{"formula": "Al1 Hf1 In1 Ti1", "sg": "No. 99", "case": "Zr-for-Hf substitution (ZrHf), 1 out of 8", "xc": "r2SCAN meta-GGA", "length of lattice vector a [Å]": 2.975, "cell parameter along the c axis [Å]": 8.490, "mean distance between the dopant and its 12 nearest neighbours [Å]": 3.036, "ΔV/V (per-atom volumes) [%]": 0.200}
{"formula": "Ti2Nb3N5", "sg": "I4/mmm", "case": "(110) surface, 4.3 Å film", "xc": "HSEsol", "remark": "doubtful: it includes the strain energy of another functional's geometry", "γ_surf [J m-2]": 1.52}
{"formula": "Ca3 Mg1 O1 S3", "sg": "No. 38", "xc": "MACE-MPA-0 (machine-learned potential)", "Debye temperature from elastic wave velocities [K]": 430.0}
{"formula": "AsP5", "sg": "Cm", "case": "sheet, 2 layers", "xc": "rev-vdW-DF2", "remark": "doubtful", "electron affinity (EA) [eV]": 4.57}